DFT results

SCAN run on AlAs₂Ga₂P (P3m1), (11-20) biaxial strain, ε = +1.5% finished: theoretical band gap = 1.07 eV
HSEsol run on ScGa2B3N6 (Cm) finished: theoretical band gap = 3.73 eV